{"formula": "RhAl", "sg": "Pm-3m", "case": "Zr on Rh's site", "xc": "PBEsol on r2SCAN geometries", "remark": "not checked against measurements; may not be converged with the cell's size", "solution energy of Zr relative to bulk Zr and bulk Rh [eV]": 3.19}
{"formula": "hexagonal Ta5N6", "sg": "P6_3/mcm", "case": "manganese interstitial defect", "xc": "RPBE on r2SCAN geometries", "remark": "not checked against measurements; a structure wasn't relaxed in its final electronic state; the lone guest isn't fully relaxed", "dissolution energy of Mn, referenced to bulk Mn [eV]": 2.17}